compound  case  functional  remark  initial-state chemical shift of the O 1s binding energy from its mean in the defect-free film [eV]  O 1s BE shift (initial state only, same atom, defective minus pristine) [eV]
amorphous In-Ga-Zn-O (In:Ga:Zn = 3:1:2)  O atom (bonded to 1 In, 1 Ga and 2 Zn; 3.84 Å from the defect) at an O vacancy holding two H (charge +2; as one H on metal and a hydroxyl; the missing O was bonded to 4 In; nearest metals In at 2.0 Å, In at 2.2 Å, In at 2.3 Å, In at 2.5 Å and Ga at 3.5 Å)  DFT-r2SCAN  not checked against measurements; a learned potential made the glass; includes a lasting rearrangement of the glass; without the cell's charged background, about 0.2 eV higher per unit of positive charge; with the core hole its sign may differ  -0.12  0.04
amorphous In-Ga-Zn oxide (In:Ga:Zn = 4:1:1)  O atom (bonded to 2 In and 2 Zn; 3.63 Å from the defect) at interstitial H (charge +1; as a hydroxyl; nearest metals Zn at 2.4 Å, In at 2.5 Å, In at 2.6 Å, In at 2.7 Å and In at 2.7 Å)  DFT-r2SCAN  not checked against measurements; a learned potential made the glass; without the cell's charged background, about 0.2 eV higher per unit of positive charge; with the core hole its sign may differ  -0.03  0.15
amorphous In-Ga-Zn oxide (In:Ga:Zn = 1:2:1)  O atom (bonded to 2 In and 2 Ga; 3.45 Å from the defect) at an O vacancy holding one H (charge -1; as H on metal; the missing O was bonded to 1 In, 2 Ga and 1 Zn; nearest metals Ga at 1.8 Å, In at 2.0 Å, In at 2.2 Å, Zn at 2.5 Å and In at 3.2 Å)  DFT-r2SCAN  not checked against measurements; a learned potential made the glass; the structure isn't a minimum in HSE06; metals trap two of the electrons, and in HSE06 such forms are almost never as stable as charge +1; without the cell's charged background, about 0.2 eV higher per unit of positive charge; with the core hole its sign may differ  -0.03  -0.03
low-density a-InGaZnO$_4$ model with ρ = 5.24 g·cm⁻³  O atom (bonded to 1 In, 1 Ga and 1 Zn; 2.99 Å from the defect) at interstitial H (charge -1; as a hydroxyl; nearest metals Zn at 2.4 Å, Zn at 2.4 Å, Ga at 2.6 Å, In at 2.9 Å and In at 3.5 Å)  DFT-r2SCAN  not checked against measurements; a learned potential made the glass; it may ionize in a larger cell; metals trap two of the electrons, and in HSE06 such forms are almost never as stable as charge +1; without the cell's charged background, about 0.2 eV higher per unit of positive charge; with the core hole its sign may differ  -0.41  -0.35
amorphous In-Ga-Zn-O (In:Ga:Zn = 10:1:1)  O atom (bonded to 3 In; 2.63 Å from the defect) at an O vacancy holding one H (charge +1; as H on metal; the missing O was bonded to 4 In; nearest metals In at 2.2 Å, In at 2.2 Å, In at 2.5 Å, In at 3.1 Å and Zn at 3.4 Å)  DFT-r2SCAN  not checked against measurements; a learned potential made the glass; without the cell's charged background, about 0.2 eV higher per unit of positive charge; with the core hole its sign may differ  -0.53  0.09
amorphous In-Ga-Zn-O (In:Ga:Zn = 2:1:1)  O atom (bonded to 2 In and 1 Ga; 3.99 Å from the defect) at an O vacancy (charge +2; the missing O was bonded to 4 In; nearest metals In at 2.1 Å, In at 2.2 Å, In at 2.6 Å, In at 2.9 Å and In at 3.5 Å)  DFT-r2SCAN  not checked against measurements; a learned potential made the glass; without the cell's charged background, about 0.2 eV higher per unit of positive charge; with the core hole its sign may differ  -0.12  0.19
amorphous In-Ga-Zn-O (In:Ga:Zn = 2:3:1)  O atom (bonded to 1 In and 2 Ga; to 1 In, 2 Ga and 1 Zn without the defect; 3.48 Å from the defect) at interstitial H (charge +1; as a hydroxyl; nearest metals Ga at 2.4 Å, Ga at 2.5 Å, Ga at 2.8 Å, Ga at 2.8 Å and In at 3.2 Å)  DFT-r2SCAN  not checked against measurements; a learned potential made the glass; without the cell's charged background, about 0.2 eV higher per unit of positive charge; with the core hole its sign may differ  0.43  0.04
amorphous In-Ga-Zn-O (In:Ga:Zn = 1:3:2)  O atom (bonded to 1 In, 1 Ga and 1 Zn; 3.62 Å from the defect) at an O vacancy holding one H (charge -1; as H on metal; the missing O was bonded to 3 Ga and 1 Zn; nearest metals Ga at 2.0 Å, Ga at 2.2 Å, Ga at 2.4 Å, Zn at 2.4 Å and Ga at 3.0 Å)  DFT-r2SCAN  not checked against measurements; a learned potential made the glass; it may ionize in a larger cell; metals trap two of the electrons, and in HSE06 such forms are almost never as stable as charge +1; includes a lasting rearrangement of the glass; without the cell's charged background, about 0.2 eV higher per unit of positive charge; with the core hole its sign may differ  -0.55  0.02
amorphous In-Ga-Zn oxide (In:Ga:Zn = 5:1:3)  O atom (bonded to 2 In and 1 Ga; to 2 In, 1 Ga and 1 Zn without the defect; 1.57 Å from the defect) at interstitial H (charge +1; as a hydroxyl; nearest metals Zn at 2.2 Å, Ga at 2.5 Å, In at 2.7 Å, In at 2.7 Å and In at 2.7 Å)  DFT-r2SCAN  not checked against measurements; a learned potential made the glass; the structure isn't a minimum in HSE06; without the cell's charged background, about 0.2 eV higher per unit of positive charge; with the core hole its sign may differ  0.47  0.29
amorphous In-Ga-Zn oxide (In:Ga:Zn = 1:3:6)  O atom (bonded to 1 Ga and 3 Zn; to 1 In, 1 Ga and 2 Zn without the defect; 3.60 Å from the defect) at interstitial H (charge -1; as a hydroxyl; nearest metals Zn at 2.4 Å, Zn at 2.5 Å, Zn at 2.6 Å, Ga at 2.6 Å and Zn at 3.0 Å)  DFT-r2SCAN  not checked against measurements; a learned potential made the glass; metals trap two of the electrons, and in HSE06 such forms are almost never as stable as charge +1; includes a lasting rearrangement of the glass; without the cell's charged background, about 0.2 eV higher per unit of positive charge; with the core hole its sign may differ  0.33  0.23
amorphous In-Ga-Zn oxide (In:Ga:Zn = 1:1:2)  O atom (bonded to 1 Ga and 2 Zn; 3.13 Å from the defect) at interstitial H (charge -1; as a hydroxyl; nearest metals Zn at 2.6 Å, Zn at 2.6 Å, Ga at 2.6 Å, Ga at 2.6 Å and In at 2.9 Å)  DFT-r2SCAN  not checked against measurements; a learned potential made the glass; metals trap two of the electrons, and in HSE06 such forms are almost never as stable as charge +1; includes a lasting rearrangement of the glass; without the cell's charged background, about 0.2 eV higher per unit of positive charge; with the core hole its sign may differ  -0.55  -0.13
amorphous indium zinc oxide with an atomic In:Zn ratio of 1:3  O atom (bonded to 1 In and 3 Zn; 3.27 Å from the defect) at an O vacancy (charge 0; the missing O was bonded to 2 In and 2 Zn; nearest metals Zn at 1.6 Å, In at 2.0 Å, Zn at 2.2 Å, In at 2.6 Å and Zn at 2.7 Å)  DFT-r2SCAN  not checked against measurements; a learned potential made the glass; it may ionize in a larger cell; with the core hole its sign may differ  -0.16  -0.08